Calculated properties

With r²SCAN+rVV10, we obtain for PuCa3Cs4Cl12 in Im-3m a net magnetic moment of 0.30 μB/atom.
With DFT-r2SCAN, we obtain for Sn3Ag3Sc2 in Pmmm a mean Bader charge (Sc) of 1.47 e, a mean Bader charge (Ag) of -0.43 e and a mean Bader charge (Sn) of -0.55 e.
With DFT-r2SCAN, we obtain for PtRhZrMg in F-43m a formation energy of -0.92 eV/atom.
Calculations on Li3TeI in P21/m with r²SCAN+rVV10 yield a hole mass (along a) of 0.52 m_e and a hole mass (along b) of 0.85 m_e.
Calculations on In2Sc in Cmmm with DFT-r2SCAN yield an elastic constant (C44) of 47.6 GPa, an elastic constant (C55) of 45.0 GPa and an elastic constant (C66) of 40.6 GPa.
With DFT-r2SCAN, we obtain for PtRhTa in Imm2 a shear modulus of 90.4 GPa, a Young's modulus of 243 GPa, a Poisson ratio of 0.35, a density of 17.2 g/cm³, a hydrostatic bulk modulus of 258 GPa and a universal anisotropy index of 1.6.
Calculations on HfRh2Al5 in I4/mmm with DFT-r2SCAN (remark: metallic, and in good metals electrons carry most of the heat) yield a bulk over shear modulus of 1.57, a longitudinal sound speed of 5.99 km/s, a transverse sound speed of 3.52 km/s, a mean sound speed of 3.90 km/s, a Debye temperature of 468 K and a minimum lattice thermal conductivity of 1.2 W/(m K).
With DFT-r2SCAN, we obtain for 99Ru Mössbauer spectroscopy of Ru6MgAs4 in P-6m2 a mean isomer shift against Ru metal of -0.58 mm/s.